Calculated properties

When the reaction NH2* → NH* + H* (ligand's decomposition on a metal; following NH3 → NH2* + H) on bare Ir(111) (1.02 nm² cell) is calculated with r2SCAN+rVV10 (remark: not checked against measurements), the reaction energy is -0.08 eV.

When the reaction ZrI4* + AlH2* → AlH2I* + ZrI3* on Al-terminated D023-ZrAl3(110) is calculated with r2SCAN+rVV10//rev-vdW-DF2 (remark: this method puts whole depositions too far uphill), the reaction energy (each species adsorbed separately) is 0.01 eV.

We ran r2SCAN+rVV10//rev-vdW-DF2 on CH₃NCH(a) → CH₃N(a) + CH(a) at the Al-terminated Ni₂Al₃(101̄1) surface (remark: not checked against measurements) and found that its reaction energy (each species adsorbed separately) is -1.31 eV.

When the reaction AlI* → Al* + I* on Al/Cu-terminated η2-CuAl(001) (axes b < c < a) is calculated with RPBE//rev-vdW-DF2 (remark: this method puts whole depositions too far uphill), the reaction energy (each species adsorbed separately) is -0.14 eV.